Calculated properties

[PBEsol] BaSrCl4 (P4/mmm, tetragonal): bulk modulus = 36 GPa
[r2SCAN] FeCo4Ga5 (P4/mmm) (remark: doubtful): lattice constant a = 2.838 Å, lattice constant c = 14.75 Å, density = 8.949 g/cm³, mean distance to the nearest neighbour = 2.477 Å
[r2SCAN] Na2Fe2OSe2 (I4/mmm, tetragonal), ↑↑↓↓ spin order: net magnetic moment = 0.00 μB/atom
[HSE06] dicobalt boride (I4/mcm, tetragonal): net magnetic moment = 1.00 μB/atom; vs observed: saturation moment per atom 0.507 μB (printed per 3d atom)
[HSE06] tetragonal triuranium silicide, +1.6% biaxial strain parallel to (100): computed band gap = 0.00 eV; vs observed: unstrained U3Si (I4/mcm): band gap 0 eV (metallic, no gap)
[HISS] Pt5SnP (P4/mmm, tetragonal): computed band gap = 0.00 eV
[PBEsol] Pt2Sn3 (P21/m, monoclinic), under biaxial strain of +3% in the (010) plane, other dimensions fixed: density of states within about 0.2 eV of the Fermi level = 0.387 states/eV per atom, energy relative to the unstrained cell = 25.04 meV/atom, mean in-plane stress, positive in tension = 5.338 GPa
[LDA] MnTeS2 (R-3m, rhombohedral), +2% biaxial strain parallel to (0001): orbital moment of the most magnetic element = 0.017 μB, energy relative to the unstrained cell = 8.051 meV/atom, mean in-plane stress, positive in tension = 3.235 GPa